First-principles data

| compound | space group | system | theory | remark | result |
|---|---|---|---|---|---|
| an extra Ta atom in amorphous Pd80Si20 | - | relaxed from the largest voids, mean over sites | r2SCAN | a learned potential made the glass | Bader charge of Ta at the transition state of the easiest hop 1.67 e; volume enclosed by the zero-flux surfaces around Ta at the lowest-barrier hop's saddle point 12.9 Å3; magnetic moment of Ta at the saddle point of the lowest-barrier hop 0 μB; nearest-neighbor distance of Ta at the saddle point of the lowest-barrier hop 2.48 angstrom |
| β-Si3N4(0001) with 6.0 NH2 and 6.0 NH per nm² | - | Ta atom (in a molecule with no bond to the surface; bonded to 4 N) of intact adsorbed Ta(NtBu)(NEt2)3, coverage 0.67 per nm² | r2SCAN on r2SCAN+rVV10 geometries | - | ground-state Bader charge of Ta 2.40 e; Bader charge of Ta with the core hole (hole charge included) 2.16 e; Bader electron gain ΔN of the adsorbate in response to core ionization (overestimates the transferred charge) 0.05 |
| RhSi | No. 62 | Ta_Si center | r2SCAN | - | Bader charge on Ta 1.58 e; atomic magnetic moment of tantalum 0 μB; defect relaxation volume 8.8 Å3; closest Ta-Rh contact 2.46 angstrom; closest Ta-Si contact 2.77 angstrom |
| interstitial Ta in amorphous Al₂O₃ | - | charge +3, mean over cells' lowest sites | r2SCAN | a learned potential made the glass | Bader charge of Ta 2.09 e; total magnetisation 1 μB |